{"compound": "beta-SiC", "system": "Er on the C site, 1E20 defects/cm3 of charge +3, Er shifted off its lattice site (interstitial-like, adjacent vacancy), phonon scattering by carriers not included", "method": "PBEsol (partly with r2SCAN force constants) + T-matrix and Boltzmann transport", "remark": "the same calculation in r2SCAN missed its lab check on dopants that give free carriers; the defect's scattering is probably a little low; may not be converged in the phonon mesh; from a small supercell, whose images affect the defect strongly", "phonon heat conductivity at a temperature of 200 K [W/(m·K)]": 128, "phonon heat conductivity at a temperature of 400 K [W/(m·K)]": 94.2, "phonon heat conductivity at a temperature of 600 K [W/(m·K)]": 75.9}